Calculated properties

At the r2SCAN meta-GGA level, a cadmium substitutional on gallium (2-fold site) in monoclinic ScNiGa4 (P21/m) (site fraction 1/16) shows an energy of substitution of 0.6 eV.

At the GGA-PBEsol level, a tellurium substitutional on selenium (6-fold site) in rhombohedral Ba3MgY3Se8 (R-3m) (site fraction 1/16) shows an electronic density of states near the Fermi level (within about 0.4 eV) of 0.209 states/eV per atom.